Simulation summary

PBEsol on r²SCAN geometries predicts that Cu interstitial in a-Si$_4$O$_5$N$_2$ (charge -1, Fermi level at the gap centre, ⟨lowest-energy site⟩ averaged over the simulation cells) (remark: not checked against measurements; a learned potential made the glass) has a solution energy (against bulk Cu) of 1.88 eV and a solution energy (against a free Cu atom) of -2.20 eV.

r²SCAN+rVV10 predicts that silicon dangling bond with two Si neighbors and one O neighbor, near the interface between Si(001) and Al$_2$O$_3$ (0.6 Å into the Si from interface 1, the upper (001) face of Si against Al2O3, total charge 0, reaction: Si-H + H′2 → Si-H′ + HH′) (remark: one path at one site in one model; the same calculation in HSE06 missed its lab check) has a forward barrier of 2.08 eV, a reverse barrier of 2.08 eV and a reaction energy (final less initial state) of 0.00 eV.

HSE06-D3//r²SCAN+rVV10 gives H2S adsorbed on amorphous SiO2 with 4.1 OH per nm² (coverage 0.69 per nm², intact) (remark: the same calculation in r2SCAN+rVV10 missed its lab check; one small patch, and a learned potential made the glass; the surface is metastable, as it has a lower form) an adsorption energy (negative if bound) of -0.56 eV.

ωB97M-V//ωB97X-D3(BJ) gives the gas-phase dissociative ionization e⁻ + FeH2(CO)2 → FeH2(CO)⁺ (rearranged) + CO + 2 e⁻ (remark: not checked against measurements; unsure, as CCSD(T) disagrees) a thermochemical threshold energy at 0 K of 7.65 eV.

LDA gives Pca2₁ HfO$_2$ with 18.8% Ti on the cation sites (σ = 0, Hf$_{26}$Ti$_6$O$_{64}$ SQS (one configuration), monodomain, direction 1 = longest axis, direction 3 = +P defined from the fluorite structure) (remark: not checked against measurements; uncertain, as one strain is very soft) a piezoelectric constant d31 of -4.5 pm/V, a piezoelectric constant d32 of -2.3 pm/V, a piezoelectric constant d15 of -5.6 pm/V and a piezoelectric constant d24 of 9.8 pm/V.

r²SCAN+rVV10 predicts that the reaction SiH2Cl* + H* → SiH2* + HCl(g) (elimination from an adsorbed fragment; the group's Cl leaves with the other site's H) at two bonded surface atoms (Ge-SiH2Cl and Ge-H) on otherwise H-covered Ge(110) (1.36 nm² cell) (remark: not checked against measurements) has an activation barrier of 2.24 eV.

LAK on r²SCAN geometries gives an O atom (bonded to 1 In and 2 Ga; 2.79 Å from the defect) at interstitial H (charge -1; as a hydroxyl; nearest metals Ga at 2.5 Å, In at 2.6 Å, Ga at 2.7 Å, In at 2.7 Å and In at 3.5 Å) in In-Ga-O in the amorphous phase (In:Ga at. ratio 1:2) (remark: such values missed their lab check; a learned potential made the glass; metals trap two of the electrons, and in HSE06 such forms are almost never as stable as charge +1; includes a lasting rearrangement of the glass) a quadrupole coupling C_Q of ¹⁷O of 4.95 MHz.

PBE0-D3(BJ)//ωB97X-D3(BJ) gives the gas-phase dissociative ionization e⁻ + B(O)Me → BMe⁺ + O + 2 e⁻ (remark: not checked against measurements) a thermochemical threshold energy at 0 K of 17.80 eV.

B3LYP-D4/C-PCM with 12 explicit outer waters gives the aqueous [Bi(SO$_4$)(H$_2$O)$_6$]⁺ ion (capped trigonal prismatic, singlet, ligand bound by 1 sulfuryl O; ligand, in any protonation state: sulfate) a mean bond length from Bi to the ligand's sulfuryl O of 2.341 Å, a mean bond length from Bi to water of 2.508 Å, a number of hydrogen bonds donated to the outer waters of 10 and a number of hydrogen bonds accepted from the outer waters of 7.

HSE06-D3(BJ)//r²SCAN+rVV10 gives the reaction Ge (adatom) + Si (top layer) → Ge (top layer) + Si (adatom) (an adatom's exchange into the top layer) on adsorbate-free Si$_{0.5}$Ge$_{0.5}$(001)-(2×1) with its in-plane lattice constrained to that of Si (−2.0%) (cell cross-section 2.36 nm² parallel to the surface) (remark: not checked against measurements; one random arrangement of the alloy) a reaction energy of 0.28 eV.

optB86b-vdW on r²SCAN geometries predicts that Au diffusing by the vacancy mechanism in WSi$_2$ (I4/mmm) (substituting for Si, as a complex with a vacant Si site) (remark: the same calculation in r2SCAN missed its lab check; may not be converged with the cell's size) has an activation energy of diffusion at a fixed vacancy concentration of 0.78 eV.

ωB97M-V//ωB97X-D3(BJ) predicts that gaseous InCl(OSiH3) (name: chloro(siloxo)indium) (remark: not checked against measurements) has an adiabatic ionization energy of 7.89 eV.